Li2ZnSnS4 (Pc) / r²SCAN's bands and phonons, by Fröhlich's formula / Fröhlich coupling α of the more strongly coupled carrier, with r2SCAN's phonons 1.5